Computed values

Q: What does DFT-r2SCAN give for a Zn atom (bonded to 4 O at 1.84 to 2.08 Å) in amorphous InGaZnO4 with a low mass density of 4.75 g cm⁻³ (quenched, defect-free, sample ID 1) (remark: such values missed their lab check; a learned potential made the glass)?
A: The zinc-67 quadrupolar coupling C_Q is 29.3 MHz and the quadrupolar asymmetry is 0.66.